DFT results

Calculations on TiNb5Fe4Pd2 in I4/mmm with hybrid DFT (HSE06) (remark: doubtful: the cells may be in different spin or electronic states, so their differences needn't come from the stated change) yield an energy of mixing from Ti3Fe2Pd and Nb3Fe2Pd in the P4/mmm structure of 156.0 meV/atom.